Calculated properties

When H at an interstitial site in amorphous In-W oxide (In:W = 14:1 at. ratio) (mean over sites) is calculated with DFT-r2SCAN (remark: a learned potential made the glass; not checked against measurements; some of its traps are shallow in r2SCAN, and may ionise in a larger cell), the E$_{rel}$ of OH next to two trapped electrons (charge -1, hydride taken as zero) is -0.58 eV.
When interstitial H in amorphous In-Ga-Zn oxide (In:Ga:Zn = 10:1:1) (mean over sites) is calculated with DFT-r2SCAN (remark: a learned potential made the glass; not checked against measurements; some of its traps are shallow in r2SCAN, and may ionise in a larger cell), the E$_{rel}$ of OH next to two trapped electrons (charge -1, hydride taken as zero) is -0.31 eV.